| formula | symmetry | system | theory | remark | shear sound speed (polycrystalline) [km s⁻¹] | θ<sub>D</sub> from elastic constants [K] |
|---|---|---|---|---|---|---|
| tetragonal TiMnIrPd | P4<sub>2</sub>/mmc | - | r2SCAN | - | 2.721 | 370.2 |
| monoclinic Li<sub>2</sub>HgSiSTe<sub>3</sub> | Cm | - | PBEsol | - | 1.540 | 171.3 |
| monoclinic CuGeSiP<sub>3</sub> | Cm | Cm site ordering, fraction of unlike pairs = 57% | PET-MAD-S 1.6 (machine-learned potential) | - | 3.310 | 415.2 |
| orthorhombic NbZrW<sub>2</sub>C<sub>4</sub> | Imma | Imma site ordering, fraction of unlike pairs = 62% | MACE-MPA-0 (machine-learned potential) | - | 3.961 | 586.9 |
| rhombohedral Rh<sub>2</sub>CoPtAl<sub>4</sub> | R-3m | - | PBEsol | - | 2.508 | 357.8 |
| rhombohedral Mn<sub>2</sub>Pd<sub>4</sub>InAs | R-3m | - | PBEsol | - | 1.698 | 231.3 |
| monoclinic NiAgCu<sub>2</sub> | P2/m | - | LDA | - | 2.388 | 349.6 |
| tetragonal Ni<sub>5</sub>AuIn<sub>2</sub> | I4/mmm | at the lattice parameters of CoNi<sub>5</sub>In<sub>2</sub> | r2SCAN | - | 2.658 | 379.5 |
| orthorhombic Mg<sub>2</sub>GaSbN<sub>4</sub> | Pmc2<sub>1</sub> | - | PET-MAD-S 1.6 (machine-learned potential) | - | 3.892 | 547.9 |
| trigonal CuPbF<sub>6</sub> | P-3 | - | SevenNet-0 (machine-learned potential) | doubtful: it relaxed to a cell whose proportions differ from the given one's by over 8% | 1.663 | 216.2 |
| rhombohedral CaLa<sub>2</sub>CoO<sub>6</sub> | R-3 | - | r2SCAN | - | 3.048 | 435.7 |
| orthorhombic NaAuSe | Cmcm | - | BEEF-vdW | - | 1.074 | 120.0 |